Simulation summary

According to HSE, oxygen interstitial near the interface between monoclinic HfO₂(001) and amorphous SiO₂ (d = 0.1 Å from interface 2 into a-SiO₂, bonding: 2 Si (q = 0), 2 Si (q = -2)) (remark: one site in one model; shallow levels aren't counted; includes a wider rearrangement of the stack; the defect moves or rebonds away from this site; its depth differs with its charge) has a preferred charge state with E_F at the top of the valence band of monoclinic HfO₂ of 0.00 e and a stable q for E_F = CBM of monoclinic HfO₂ of -2 e.